Simulation summary

Calculations on the F-decorated V_As near the interface between Al2O3 and cation-terminated In0.5Ga0.5As(001) (4.9 Å into the In0.5Ga0.5As from interface 1, its upper cation-terminated (001) face against Al2O3) with HISS (remark: one site in one model; a metastable level in HSE06; includes a wider rearrangement of the stack; the same calculation in HSE06 missed its lab check) yield an ε(+1/0) − E_VBM, In0.5Ga0.5As of 0.47 eV.